DFT results

compound & space group & system & theory & result \\
\hline
Fe3PtSi4 & R3 & - & rMS-RPBEl & maximum local spin moment 0.756 Bohr magnetons \\
uranium nitride chloride & P4/nmm, tetragonal & +1% [001] uniaxial strain & LDA+U & maximum local spin moment 1.995 Bohr magnetons \\
NaUF$_{6}$ & R$\bar{3}$, rhombohedral & - & DFT (PBEsol) & maximum local spin moment 1.068 Bohr magnetons \\
SrV$_{2}$MoO$_{8}$ & C2/m, monoclinic & - & r2SCAN meta-GGA & maximum local spin moment 1.387 Bohr magnetons \\
Mn$_{2}$HfMoO$_{8}$ & Cmmm, orthorhombic & - & HSE06 hybrid DFT & maximum local spin moment 3.351 Bohr magnetons \\
ScAgCu$_{2}$F$_{8}$ & I$\bar{4}$, tetragonal & +2.4% biaxial strain parallel to (001) & r2SCAN meta-GGA & maximum local spin moment 0.768 Bohr magnetons; strain energy per atom 7.010 meV per atom; average in-plane normal stress (+ tensile, − compressive) 3.843 GPa \\
InMnVF$_{6}$ & P312, trigonal & -3.6% strain along the [11$\bar{2}$0] axis, no transverse cell relaxation & HSE06 hybrid DFT & maximum local spin moment 4.641 Bohr magnetons \\
La$_{4}$MnPdN$_{4}$ & Cmmm, orthorhombic & - & HSE06 hybrid DFT & maximum local spin moment 3.861 Bohr magnetons \\
Cu2CoI4 & Fmm2 & +2.25% biaxial strain in the (001) plane, other dimensions held & DFT-LDA & maximum local spin moment 2.142 Bohr magnetons \\
C18H19Br2FeN6O3S2 & Cc & - & LDA+U & maximum local spin moment 4.154 Bohr magnetons \\
ScNiO$_{3}$ & Pnma, orthorhombic & AFM stacking of FM (110) layers & r2SCAN meta-GGA & maximum local spin moment 0.727 Bohr magnetons; E − E(FM start) 99.19 meV per Ni atom \\
hexagonal gadolinium oxide & - & ε$_{biax}$ = +1.5% in the (10$\bar{1}$0) plane, all other strains zero & HSE06 hybrid DFT & maximum local spin moment 6.846 Bohr magnetons \\